CoIr in #156 by PBEsol → orbital magnetic moment of the most magnetic element 0.084 Bohr magnetons